DFT results

DFT (r2SCAN) gives YLuCu2Te4 [P2/m] a theoretical density of 6.721 g/cm3, a nearest-neighbor distance averaged over all atoms of 2.709 angstrom, a lattice parameter a of 6.909 angstrom, a b of 4.314 angstrom, a lattice parameter c of 7.479 angstrom and a lattice parameter β (conventional cell) of 92.37 °. PBEsol+DMFT predicts that Y₂CoCu [No. 123] (remark: not the ground state) has a largest long-lived d-shell local moment in the paramagnetic state of 0.565 μB, a largest instantaneous d-shell magnetic moment of 1.519 μB and a mass enhancement factor of 1.714. DFT (PBEsol) predicts that Pt2B [Pnnm] has an average DOS within approximately ±0.2 eV of the Fermi level of 0.253 states/eV per atom. DFT (r2SCAN) predicts that Bi₄P₃Se [No. 6] has a softest optical mode frequency at q = 0 (negative if unstable) of 42.80 1/cm.